First-principles data

Within r2SCAN+rVV10, Bi<sub>2</sub>PbS<sub>4</sub> [R-3m, no. 166] is found to have a calculated density of 6.83 g/cm³, a ΔE vs. competing phases of 28 meV atom⁻¹ and a cohesive energy E<sub>c</sub> of 3.40 eV atom⁻¹. Experimentally, Bi2PbS4 (galenabismuthite, Pnma) has a density of 7.04 g/cm³ (298 K).
TiPt3 [Pmmn] was studied in PBE, where its calculated density equals 17.04 g/cm³, its ΔE vs. competing phases equals 39 meV atom⁻¹, its cohesive energy E<sub>c</sub> equals 6.30 eV atom⁻¹ and its DOS at E<sub>F</sub> equals 0.42 per eV per atom.
Within r²SCAN, Hf<sub>2</sub>Al<sub>2</sub>Ba<sub>4</sub>O<sub>11</sub> [P6<sub>3</sub>/mmc, no. 194] is found to have a calculated density of 6.90 g/cm³, a ΔE vs. competing phases of 46 meV atom⁻¹ and a cohesive energy E<sub>c</sub> of 6.53 eV atom⁻¹.
Within r2SCAN+rVV10, Cd<sub>2</sub>PbF<sub>6</sub> [P-31m, no. 162] is found to have a calculated density of 6.14 g/cm³, a ΔE vs. competing phases of 85 meV atom⁻¹ and a cohesive energy E<sub>c</sub> of 3.70 eV atom⁻¹.
Within r²SCAN, Au<sub>2</sub>LuCa [Fm-3m, no. 225] is found to have a calculated density of 11.42 g/cm³, a ΔE vs. competing phases of 62 meV atom⁻¹, a cohesive energy E<sub>c</sub> of 4.15 eV atom⁻¹ and a DOS at E<sub>F</sub> of 0.62 per eV per atom.
Within r²SCAN, Ni2In-type BaH<sub>2</sub> is found to have a calculated density of 4.52 g/cm³, a ΔE vs. competing phases of 20 meV atom⁻¹ and a cohesive energy E<sub>c</sub> of 2.85 eV atom⁻¹. In experiments on BaH2 (Pnma), the density is 4.21 g/cm³ (298 K).
Within r²SCAN, Ir<sub>2</sub>GdP [P6<sub>2</sub>22, no. 180] is found to have a calculated density of 13.20 g/cm³, a ΔE vs. competing phases of 33 meV atom⁻¹, a cohesive energy E<sub>c</sub> of 6.45 eV atom⁻¹ and a DOS at E<sub>F</sub> of 0.27 per eV per atom.
Within r2SCAN+rVV10, BiPbTlPd [Cmc2<sub>1</sub>, no. 36] is found to have a calculated density of 11.89 g/cm³, a ΔE vs. competing phases of 11 meV atom⁻¹, a cohesive energy E<sub>c</sub> of 3.27 eV atom⁻¹ and a DOS at E<sub>F</sub> of 0.41 per eV per atom.
Within r²SCAN, Ga<sub>5</sub>NiMg [P4/mmm, no. 123] is found to have a calculated density of 6.31 g/cm³, a ΔE vs. competing phases of 68 meV atom⁻¹, a cohesive energy E<sub>c</sub> of 3.09 eV atom⁻¹ and a DOS at E<sub>F</sub> of 0.30 per eV per atom.
Within r²SCAN, NiCsAs [Pnma, no. 62] is found to have a calculated density of 4.84 g/cm³, a ΔE vs. competing phases of 6 meV atom⁻¹, a cohesive energy E<sub>c</sub> of 3.18 eV atom⁻¹ and a DOS at E<sub>F</sub> of 0.47 per eV per atom.
TaPbS<sub>2</sub> [P6<sub>3</sub>/mmc, no. 194] was studied in r²SCAN, where its calculated density equals 8.58 g/cm³, its ΔE vs. competing phases equals -19 meV atom⁻¹, its cohesive energy E<sub>c</sub> equals 5.18 eV atom⁻¹ and its DOS at E<sub>F</sub> equals 0.30 per eV per atom.
Within r2SCAN+rVV10, NbOF<sub>3</sub> [Cmcm, no. 63] is found to have a calculated density of 4.30 g/cm³, a ΔE vs. competing phases of -42 meV atom⁻¹ and a cohesive energy E<sub>c</sub> of 5.75 eV atom⁻¹.
Os<sub>2</sub>CeSi<sub>2</sub> [I4/mmm, no. 139] was studied in r²SCAN, where its calculated density equals 11.11 g/cm³, its ΔE vs. competing phases equals -110 meV atom⁻¹, its cohesive energy E<sub>c</sub> equals 6.69 eV atom⁻¹ and its DOS at E<sub>F</sub> equals 0.83 per eV per atom.
Within r²SCAN, UOS [P4/nmm, no. 129] is found to have a calculated density of 9.50 g/cm³ and a cohesive energy E<sub>c</sub> of 6.55 eV atom⁻¹. Experiment gives UOS (P4/nmm) a density of 9.644 g/cm³ (tetragonal).
Co<sub>2</sub>AcGe<sub>2</sub> [I4/mmm, no. 139] was studied in r²SCAN, where its calculated density equals 8.76 g/cm³, its ΔE vs. competing phases equals -11 meV atom⁻¹, its cohesive energy E<sub>c</sub> equals 4.61 eV atom⁻¹ and its DOS at E<sub>F</sub> equals 0.57 per eV per atom.
SiGeO<sub>4</sub> zeolite TON with 0 bridging CH<sub>2</sub> groups was studied in r2SCAN-D4, where its calculated density equals 2.66 g/cm³.
Within PBE, RuLaSi [P4/nmm, no. 129] is found to have a calculated density of 6.85 g/cm³, a cohesive energy E<sub>c</sub> of 5.97 eV atom⁻¹ and a DOS at E<sub>F</sub> of 0.76 per eV per atom.
Within r2SCAN+rVV10, SnSe<sub>2</sub> [P-3c1, no. 165] is found to have a calculated density of 5.50 g/cm³, a ΔE vs. competing phases of 16 meV atom⁻¹ and a cohesive energy E<sub>c</sub> of 3.36 eV atom⁻¹. As measured, SnSe2 (P-3m1) has a cohesive energy of 3.03 eV per atom (heats of formation). As measured, SnSe2 (trigonal, P-3m1) has a density of 6.01 g/cm³.
Within r²SCAN, ZrMg<sub>4</sub>Pr [P4/nmm, no. 129] is found to have a calculated density of 3.77 g/cm³ and a DOS at E<sub>F</sub> of 0.618 per eV per atom.
Within r2SCAN+rVV10, NbTi<sub>2</sub>AgS<sub>6</sub> [R-3, no. 148] is found to have a calculated density of 4.21 g/cm³, a ΔE vs. competing phases of 45 meV atom⁻¹, a cohesive energy E<sub>c</sub> of 5.07 eV atom⁻¹ and a DOS at E<sub>F</sub> of 0.52 per eV per atom.
TlAu<sub>2</sub>P<sub>2</sub> [Cmcm, no. 63] was studied in r²SCAN, where its calculated density equals 10.31 g/cm³, its ΔE vs. competing phases equals -62 meV atom⁻¹, its cohesive energy E<sub>c</sub> equals 3.34 eV atom⁻¹ and its DOS at E<sub>F</sub> equals 0.29 per eV per atom.
Within r²SCAN, Ni<sub>2</sub>ZrY [P2<sub>1</sub>/m, no. 11] is found to have a calculated density of 6.78 g/cm³, a ΔE vs. competing phases of 7 meV atom⁻¹, a cohesive energy E<sub>c</sub> of 5.19 eV atom⁻¹ and a DOS at E<sub>F</sub> of 0.68 per eV per atom.
orthorhombic InLiS<sub>2</sub> was studied in r²SCAN, where its calculated density equals 3.37 g/cm³, its ΔE vs. competing phases equals -63 meV atom⁻¹ and its cohesive energy E<sub>c</sub> equals 3.61 eV atom⁻¹. When it is measured, the density is 3.52 g/cm³ (single crystal, as-grown, yellowish).
YPt2Si2 [P4/nmm] was studied in r²SCAN, where its calculated density equals 10.38 g/cm³, its ΔE vs. competing phases equals -63 meV atom⁻¹, its cohesive energy E<sub>c</sub> equals 6.12 eV atom⁻¹ and its DOS at E<sub>F</sub> equals 0.43 per eV per atom.
Pt<sub>3</sub>Zr<sub>3</sub>Y<sub>2</sub> [Cmcm, no. 63] was studied in r²SCAN, where its calculated density equals 10.12 g/cm³, its ΔE vs. competing phases equals 67 meV atom⁻¹, its cohesive energy E<sub>c</sub> equals 6.26 eV atom⁻¹ and its DOS at E<sub>F</sub> equals 1.06 per eV per atom.
Within r²SCAN, Ba(BrO<sub>3</sub>)<sub>2</sub>·H<sub>2</sub>O [C2/c, no. 15] is found to have a calculated density of 3.95 g/cm³, a ΔE vs. competing phases of 98 meV atom⁻¹ and a cohesive energy E<sub>c</sub> of 3.26 eV atom⁻¹. Experimentally, it has a density of 3.99 g/cm³ (printed as specific gravity).
Within r²SCAN, Ca3NdNi4 [Pm] is found to have a calculated density of 4.76 g/cm³, a ΔE vs. competing phases of 41 meV atom⁻¹ and a DOS at E<sub>F</sub> of 0.61 per eV per atom.
Within PBE, Os<sub>2</sub>BaP<sub>2</sub> [I4/mmm, no. 139] is found to have a calculated density of 9.47 g/cm³, a ΔE vs. competing phases of -107 meV atom⁻¹, a cohesive energy E<sub>c</sub> of 5.82 eV atom⁻¹ and a DOS at E<sub>F</sub> of 0.39 per eV per atom.
Within r2SCAN+rVV10, Bi<sub>2</sub>Pt<sub>2</sub>Ti<sub>3</sub> [I4/mmm, no. 139] is found to have a calculated density of 11.22 g/cm³, a ΔE vs. competing phases of 139 meV atom⁻¹, a cohesive energy E<sub>c</sub> of 5.10 eV atom⁻¹ and a DOS at E<sub>F</sub> of 0.72 per eV per atom.
Os<sub>5</sub>Y<sub>2</sub>B<sub>4</sub> [Fmmm, no. 69] was studied in r²SCAN, where its calculated density equals 12.77 g/cm³, its ΔE vs. competing phases equals 72 meV atom⁻¹, its cohesive energy E<sub>c</sub> equals 7.11 eV atom⁻¹ and its DOS at E<sub>F</sub> equals 0.68 per eV per atom.
Within r²SCAN, Th<sub>2</sub>CN<sub>4</sub> [P-3m1, no. 164] is found to have a calculated density of 7.70 g/cm³ and a cohesive energy E<sub>c</sub> of 6.99 eV atom⁻¹.
Within r²SCAN, BeCu<sub>2</sub>S<sub>2</sub> [P4<sub>1</sub>2<sub>1</sub>2, no. 92] is found to have a calculated density of 4.13 g/cm³, a ΔE vs. competing phases of 84 meV atom⁻¹ and a cohesive energy E<sub>c</sub> of 4.04 eV atom⁻¹.